Formula & Symmetry & System & Method & Remark & Result & experiment \\
\hline
BaSO3 & P21/m & - & DFT-PBEsol & - & heat of formation -2.32 eV atom⁻¹ & formation enthalpy = -1182.6 kJ/mol (monoclinic, 298.15 K) \\
NbW2Mo3 & Cmm2 & +1.5% biaxial strain in the (010) plane & r2SCAN+rVV10 & - & near-Fermi-level density of states (DOS, window half-width ≈ 0.2 eV) 0.472 states/eV per atom & - \\
YZn & No. 221 & at the lattice parameters of LaZn & DFT-PBEsol & - & mean nearest-neighbour distance 3.195 Å; ⟨d⟩ from the Y site to its 8 NNs 3.195 Å & - \\
Cu5NiSn2 & Pmm2 & +1.2% uniaxial strain along [001] & DFT-r2SCAN & - & V/N 13.8 Å^3/atom & - \\
VCo2 & No. 164 & - & MACE-MPA-0 (machine-learned potential) & - & heat of formation 0.07 eV atom⁻¹ & - \\
face-centered cubic hafnium & - & - & LDA (VWN) & doubtful & mean magnitude of the group velocity on the Fermi surface 4.537 10⁵ m/s & - \\
2H-WS2 & P63/mmc & +1.5% biaxial strain in the (0001) plane & LDA (VWN) & - & calculated lowest direct band-gap energy E_dir 1.482 eV & unstrained WS2 (P63/mmc): smallest direct gap = 2.0 eV (300 K, A exciton transition energy, exciton binding not added) \\
YSc5GaN7 & No. 8 & - & PET-OMat-S+D3(BJ) (machine-learned potential) & - & V/N 11.5 Å^3/atom & - \\